Calculated properties

## tetragonal diplatinum silicide, at a pressure of 5 GPa
DFT-PBE results
density of states within about 0.2 eV of the Fermi level: 0.252 states/eV per atom
mean Fermi velocity: 10.37 10⁵ m/s
Drude plasma energy (mean over directions): 7.178 eV
Drude plasma energy (in the basal plane): 5.997 eV
Drude plasma energy (along c): 9.091 eV
resistivity times mean free path, ρλ (mean over directions): 10.96 10⁻¹⁶ Ω m²

## V2Se3Te, atomically thin sheet, under an in-plane biaxial strain of -1.2%
DFT (r2SCAN) results
remark: doubtful
ionization energy: 5.04 eV

## double perovskite OsCaBa2O6, +2.25% biaxial strain parallel to (111)
revPBE results
density of states within about 0.2 eV of the Fermi level: 0.464 states/eV per atom
spin polarisation near the Fermi level: 90.06 %
largest spin moment on one atom: 0.845 μB
energy relative to the unstrained cell: 8.113 meV/atom
mean in-plane stress, positive in tension: 3.631 GPa

## zinc-blende GaN (F-43m)
DFT-PBE results
formation energy: -0.46 eV/atom
experiment: GaN (P63mc): formation enthalpy = -37.7 kcal/mol (N2 equilibrium pressure)

## Al4Ni3Co (R-3m), +1.5% biaxial strain parallel to (0001)
DFT-PBEsol results
strain normal to the (0001) plane: -0.716 %

## Co7Ir (P-6m2)
PET-OMat-S (machine-learned potential) results
elastic constant C44: 84.73 GPa
Poisson's ratio (Hill average): 0.266
longitudinal speed of sound in a polycrystal: 5.407 km/s
transverse speed of sound in a polycrystal: 3.053 km/s
elastic Debye temperature: 447.8 K

## ZrHf3O8 (P-42m), -2.25% (001) biaxial strain, out-of-plane dimension fixed
DFT (r2SCAN) results
mean electron effective mass: 1.05 m_e

## Ni3PdGe4 (Pm), +1% axial strain in the [010] direction
DFT-PBE results
longest distance from Ni to its first shell of neighbours: 2.896 Å
mean transverse strain: -0.373 %